First-principles data

Crystal & Symmetry & System & Method & Isotropic ¹³C hyperfine coupling constant [MHz] & Anisotropic ¹³C HFC A_aniso (A∥ = A_iso + 2A_aniso) [MHz] & Voronoi atomic spin population ρ [electrons] \\
\hline
4H-SiC & P63mc & Ag on Si's site, 4H polytype, charge -1, spin 1, on the hexagonal site of Si, about C3v symmetry, nucleus: C with 3 Si at 1.80 to 1.81 Å and 1 Ag at 2.13 Å, 3.53 Å from the atom with the most spin & PBEsol on HSE06 geometries & -2.29 & -0.66 & 0.030 \\